3R-silver indium oxide, neutral Va_{In}, 28-atom cell, chemical potentials of the pure elements
functional: PW91
remark: doubtful: it includes the strain energy of another functional's geometry
E_form: 7.38 eV